{"compound": "first transition state in the aqueous cleavage of the Ge-Ge bond of Ge(GeH3)3-GeH3 (a cluster model of germanium) by HF with H3O⁺", "system": "3 further explicit waters, etchant at 1 mol/L, its parts already together, dissociative path; at this point: Ge-Ge breaks and 2 H transfers", "method": "ωB97M-V/SMD//B3LYP-D4", "Ge(central)–Ge(leaving) Wiberg index": 0.50, "IAO atomic charge at the Ge centre [e]": 0.00, "partial charge on the leaving germanium from intrinsic atomic orbital analysis [e]": 0.45}
{"compound": "intermediate in the aqueous cleavage of the Ge-Ge bond of GeH(GeH3)2-GeH3 (a cluster model of germanium) by acid hydrolysis with H3O⁺", "system": "3 further explicit waters, etchant at 1 mol/L, dissociative path; at this point: with the bond broken and nothing in its place", "method": "ωB97M-V/SMD//B3LYP-D4", "Ge(central)–Ge(leaving) Wiberg index": 0.18, "IAO atomic charge at the Ge centre [e]": 0.36, "partial charge on the leaving germanium from intrinsic atomic orbital analysis [e]": 0.64}
{"compound": "second transition state in the aqueous cleavage of the Ge-Ge bond of Ge(OH)3-GeH3 (a cluster model of germanium) by water (helped by H3PO4)", "system": "3 further explicit waters, etchant at 1 mol/L, associative path; at this point: Ge-O forms and H transfer", "method": "ωB97M-V/SMD//B3LYP-D4", "Ge(central)–Ge(leaving) Wiberg index": 0.89, "IAO atomic charge at the Ge centre [e]": 1.31, "partial charge on the leaving germanium from intrinsic atomic orbital analysis [e]": 0.26, "WBI(Ge–O, forming)": 0.42}
{"compound": "second transition state in the aqueous oxidation of the Ge-Ge bond of Ge(OH)3-GeH3 (a cluster model of germanium) by H2O2 with F⁻", "system": "3 further explicit waters, etchant at 1 mol/L, its parts already together, multistep oxidation; at this point: Ge-O forms, Ge-Ge breaks, O-O breaks and 2 H transfers", "method": "ωB97M-V/SMD//B3LYP-D4", "remark": "probably too high, as this functional overestimates saddles with a long O-O bond", "Ge(central)–Ge(leaving) Wiberg index": 0.60, "IAO atomic charge at the Ge centre [e]": 1.46, "partial charge on the leaving germanium from intrinsic atomic orbital analysis [e]": 0.22}
{"compound": "the first transition state in the aqueous oxidation of the Ge-Ge bond of Ge(OGeH3)3-GeH3 (a cluster model of germanium under its native oxide) by HO2⁻", "system": "3 further explicit waters, etchant at 1 mol/L, multistep oxidation; at this point: Ge-O forms", "method": "ωB97M-V/SMD//B3LYP-D4", "Ge(central)–Ge(leaving) Wiberg index": 0.91, "IAO atomic charge at the Ge centre [e]": 1.29, "partial charge on the leaving germanium from intrinsic atomic orbital analysis [e]": 0.28, "WBI(Ge–O, forming)": 0.13}